Calculated properties

We ran HISS on Co6 Fe4 Ni1 Pd5 [P-1] (remark: doubtful: it includes the strain energy of another functional's geometry) and found that its E_mix (ref. Fe₂Co₃Ni₃ and Fe₂Co₃Pd₃, both C2/m) is 0.818 meV per atom.